| Compound | Functional | Remark | Rate per path of descending the step by a hop (25 °C) [s⁻¹] | Rate per path of descending the step by a hop (100 °C) [s⁻¹] | Rate per path of descending the step by a hop (250 °C) [s⁻¹] | Rate per path of descending the step by a hop (400 °C) [s⁻¹] |
|---|---|---|---|---|---|---|
| single Bi atom adsorbed at an A-type, square-microfaceted step of Au(111) | transition-state theory on PBEsol with r2SCAN+rVV10's prefactor | the same calculation in r2SCAN+rVV10 missed its lab check on barriers | 12000 | 520000 | 3.8e+07 | 4.1e+08 |
| single Rh atom adsorbed at an A-type, square-microfaceted step of Os(0001) | transition-state theory on PBEsol with r2SCAN+rVV10's prefactor | the same calculation in r2SCAN+rVV10 missed its lab check on barriers | 0.18 | 81 | 87000 | 4.1e+06 |
| single Ir atom adsorbed at the B step edge (triangular microfacet) of Hf(0001) | transition-state theory on r2SCAN+rVV10 with PBEsol's prefactor | this method missed its lab check on barriers; the adatom is metastable, as it's lower once it enters or rearranges the surface; the program warned about an electronic state; the slab's magnetism may be an artefact | 1.3e-22 | 1e-15 | 7.1e-08 | 0.0016 |
| lone W adatom at a step of Nb(110) whose edge runs along a close-packed row | transition-state theory on r2SCAN+rVV10 with PBEsol's prefactor | this method missed its lab check on barriers; the adatom is metastable, as it's lower once it enters or rearranges the surface; the program warned about an electronic state; the slab's magnetism may be an artefact | 2e-22 | 1.3e-15 | 7.7e-08 | 0.0016 |